Calculated properties

| Formula | Space group | Case | Functional | Result |
|---|---|---|---|---|
| TaVW2 | Imm2 | - | MS2 | electronic DOS in a window of about ±0.2 eV centered on the Fermi energy 0.763 states/eV per atom; ⟨v_F⟩ 5.056 10⁵ m/s |
| Ti2TaWN4 | I4/mmm, no. 139 | - | LDA | electronic DOS in a window of about ±0.2 eV centered on the Fermi energy 0.470 states/eV per atom |
| HfTa4 | C2/m, no. 12 | - | HSE | electronic DOS in a window of about ±0.2 eV centered on the Fermi energy 1.055 states/eV per atom |
| CuZn2Ga | P6_3/mmc, no. 194 | - | r²SCAN | electronic DOS in a window of about ±0.2 eV centered on the Fermi energy 0.268 states/eV per atom |
| Zr3ON | R32, no. 155 | - | LDA | electronic DOS in a window of about ±0.2 eV centered on the Fermi energy 0.447 states/eV per atom |
| Sc2GeC | P6_3/mmc, no. 194 | - | GGA-PBEsol | electronic DOS in a window of about ±0.2 eV centered on the Fermi energy 0.290 states/eV per atom; polycrystalline shear modulus in the Voigt-Reuss-Hill approximation 75.33 GPa; aggregate Young's modulus Y (VRH) 183.6 GPa; stiffness matrix element C11 210.1 GPa; stiffness matrix element C12 67.40 GPa; stiffness matrix element C13 50.11 GPa |
| GdSnN | P4/nmm, no. 129 | - | MS-PBEl | electronic DOS in a window of about ±0.2 eV centered on the Fermi energy 0.445 states/eV per atom; electron spin polarization in an energy window around E_F 18.86 %; largest local spin magnetic moment μ_spin 6.775 μB |
| Y2CoSn3 | Cm, no. 8 | - | r²SCAN | electronic DOS in a window of about ±0.2 eV centered on the Fermi energy 0.552 states/eV per atom; isotropically averaged Drude plasma energy 2.707 eV; orientation-averaged ρλ product 25.16 10⁻¹⁶ Ω m² |
| Mo2CuAl | I4/mmm, no. 139 | constrained to the V2CuAl lattice | r²SCAN | electronic DOS in a window of about ±0.2 eV centered on the Fermi energy 0.454 states/eV per atom; ⟨v_F⟩ 6.101 10⁵ m/s; isotropically averaged Drude plasma energy 6.485 eV; intraband plasma frequency ω_p (E ∥ ab) 7.164 eV; free-carrier plasma energy in the c direction 4.850 eV; orientation-averaged ρλ product 8.373 10⁻¹⁶ Ω m² |
| LaIrGa5 | P4/mmm, no. 123 | - | HSE | electronic DOS in a window of about ±0.2 eV centered on the Fermi energy 0.274 states/eV per atom; polycrystalline shear modulus in the Voigt-Reuss-Hill approximation 58.54 GPa; aggregate Young's modulus Y (VRH) 145.0 GPa; stiffness matrix element C11 187.5 GPa; stiffness matrix element C12 36.63 GPa; stiffness matrix element C13 51.99 GPa |
| MoO2I2 | C2/c, no. 15 | under 6 GPa pressure | r²SCAN | electronic DOS in a window of about ±0.2 eV centered on the Fermi energy 0.121 states/eV per atom |
| HfMoS3Te | P3m1 | - | r²SCAN+SOC | electronic DOS in a window of about ±0.2 eV centered on the Fermi energy 0.505 states/eV per atom |
| Al4NPAs2 | P-42m | -2% biaxial strain in the (001) plane | GGA-PBEsol | electronic DOS in a window of about ±0.2 eV centered on the Fermi energy 0.058 states/eV per atom; strain energy 6.696 meV per atom; avg. in-plane stress (+ = tension) -2.941 GPa |
| TiO | P-62m | -0.8% biaxial strain in the (10-10) plane | r²SCAN | electronic DOS in a window of about ±0.2 eV centered on the Fermi energy 0.107 states/eV per atom; strain energy 1.985 meV per atom; avg. in-plane stress (+ = tension) -3.832 GPa |
| Ni2AuAg | Fm-3m | on the lattice of Ni2AuSn | BEEF-vdW | electronic DOS in a window of about ±0.2 eV centered on the Fermi energy 1.572 states/eV per atom; ⟨v_F⟩ 1.688 10⁵ m/s; electron spin polarization in an energy window around E_F -64.10 %; largest local spin magnetic moment μ_spin 0.264 μB |
| Cu5Ge | R32, no. 155 | +2.4% biaxial strain parallel to (0001), zero out-of-plane strain | r²SCAN+D3(BJ)-ATM | electronic DOS in a window of about ±0.2 eV centered on the Fermi energy 0.294 states/eV per atom; strain energy 14.41 meV per atom; avg. in-plane stress (+ = tension) 7.536 GPa |